{"compound": "ZrPtGe", "space_group": "#62", "method": "HSEsol", "density of states within about 0.4 eV of the Fermi level [states/eV per atom]": 0.145}
{"compound": "TaNbW₆S₁₂Se₄", "space_group": "#44", "method": "SG4", "density of states within about 0.4 eV of the Fermi level [states/eV per atom]": 0.218}
{"compound": "Si₃GeSn₂", "space_group": "#156", "system": "substitutional antimony impurity at the tin site (Sb_Sn) (site 1 of 4), 1 in every 12 substituted", "method": "r2SCAN+SOC", "density of states within about 0.4 eV of the Fermi level [states/eV per atom]": 0.193}
{"compound": "Hf₂ZrTiTe₈", "system": "two-dimensional structure", "method": "AM05", "density of states within about 0.4 eV of the Fermi level [states/eV per atom]": 0.357}
{"compound": "RuAg₂Zn₅", "space_group": "#12", "method": "HSE03", "remark": "doubtful", "density of states within about 0.4 eV of the Fermi level [states/eV per atom]": 0.295}
{"compound": "Ti₅ZnSb₂", "space_group": "#140", "method": "r2SCAN", "density of states within about 0.4 eV of the Fermi level [states/eV per atom]": 0.896}
{"compound": "Ca₂PtPdSn₄", "space_group": "#38", "method": "r2SCAN", "density of states within about 0.4 eV of the Fermi level [states/eV per atom]": 0.316}
{"compound": "ordered NbTe₀.₅Se₂.₅", "space_group": "#6", "method": "r2SCAN+D3(BJ)", "density of states within about 0.4 eV of the Fermi level [states/eV per atom]": 0.336}
{"compound": "IrAgCu₆", "space_group": "#123", "system": "neutral vacancy on the copper sublattice (V_Cu) (next to 2 Ag, 8 Cu and 2 Ir), cell size N_atoms = 32", "method": "PBEsol", "density of states within about 0.4 eV of the Fermi level [states/eV per atom]": 0.636}
{"compound": "AuAl₇", "space_group": "#225", "system": "substitutional germanium impurity at the aluminum site (Ge_Al) (next to 12 Al), 1 in every 56 substituted", "method": "HSE06", "remark": "doubtful", "density of states within about 0.4 eV of the Fermi level [states/eV per atom]": 0.303}
{"compound": "Ru₂FeAl", "space_group": "#166", "system": "substitutional iridium impurity at the ruthenium site (Ir_Ru), 1 in every 16 substituted", "method": "LDA", "density of states within about 0.4 eV of the Fermi level [states/eV per atom]": 0.941, "net spin moment of the cell [μB]": 0.046, "largest spin moment on one atom [μB]": 2.583}
{"compound": "UAsS", "space_group": "#129", "system": "neutral vacancy on the arsenic sublattice (V_As), cell size N_atoms = 24", "method": "HSE06", "density of states within about 0.4 eV of the Fermi level [states/eV per atom]": 0.347, "spin polarisation near the Fermi level [%]": 41.07, "largest spin moment on one atom [μB]": 2.201}
{"compound": "TiNbZnSn", "space_group": "#47", "system": "substitutional lead impurity at the tin site (Pb_Sn), 1 in every 8 substituted", "method": "PBEsol", "density of states within about 0.4 eV of the Fermi level [states/eV per atom]": 0.526}
{"compound": "BaLaPt₈B₂", "space_group": "#191", "method": "r2SCAN+D3(BJ)", "density of states within about 0.4 eV of the Fermi level [states/eV per atom]": 0.379}
{"compound": "Y₂Ir₃Zn", "space_group": "#166", "method": "TM", "density of states within about 0.4 eV of the Fermi level [states/eV per atom]": 0.731}
{"compound": "Y₆P₃TeSe₂", "space_group": "#2", "system": "substitutional arsenic impurity at the phosphorus site (As_P) (site 2 of 2), 1 in every 9 substituted", "method": "HISS", "density of states within about 0.4 eV of the Fermi level [states/eV per atom]": 0.271}
{"compound": "Ti₄Nb₄Si₅Ge₃", "space_group": "#6", "system": "neutral vacancy on the germanium sublattice (V_Ge) (site 2 of 3), cell size N_atoms = 32", "method": "r2SCAN+SOC", "density of states within about 0.4 eV of the Fermi level [states/eV per atom]": 0.599}
{"compound": "CaNiSi3", "space_group": "I4mm", "system": "neutral Ca vacancy, 25-atom cell", "method": "LDA", "density of states within about 0.4 eV of the Fermi level [states/eV per atom]": 0.324}
{"compound": "L10 CoPt", "space_group": "#123", "system": "substitutional nickel impurity at the platinum site (Ni_Pt), 1 in every 16 substituted", "method": "r2SCAN", "density of states within about 0.4 eV of the Fermi level [states/eV per atom]": 0.839, "spin polarisation near the Fermi level [%]": -64.25, "net spin moment of the cell [μB]": 38.73, "largest spin moment on one atom [μB]": 2.105}
{"compound": "Fe₂Pt", "space_group": "#227", "system": "substitutional nickel impurity at the platinum site (Ni_Pt), 1 in every 8 substituted", "method": "PBEsol", "density of states within about 0.4 eV of the Fermi level [states/eV per atom]": 0.893, "spin polarisation near the Fermi level [%]": -5.22, "net spin moment of the cell [μB]": 39.34, "largest spin moment on one atom [μB]": 2.258}
{"compound": "Hf₂Si (dihafnium silicide)", "space_group": "#140", "system": "substitutional lutetium impurity at the hafnium site (Lu_Hf), 1 in every 16 substituted", "method": "HSE06", "density of states within about 0.4 eV of the Fermi level [states/eV per atom]": 0.353}
{"compound": "Zr₆GaBi₂", "space_group": "#189", "method": "PBEsol", "density of states within about 0.4 eV of the Fermi level [states/eV per atom]": 0.498, "shear modulus (Hill average) [GPa]": 54.86, "Young's modulus (Hill average) [GPa]": 141.5, "elastic constant C11 [GPa]": 191.0, "elastic constant C12 [GPa]": 85.63, "elastic constant C13 [GPa]": 79.31}
{"compound": "MgPtAs", "space_group": "#216", "method": "r2SCAN", "density of states within about 0.4 eV of the Fermi level [states/eV per atom]": 0.418}
{"compound": "CaY₂ZrP₄", "space_group": "#10", "method": "optB88-vdW", "density of states within about 0.4 eV of the Fermi level [states/eV per atom]": 0.168}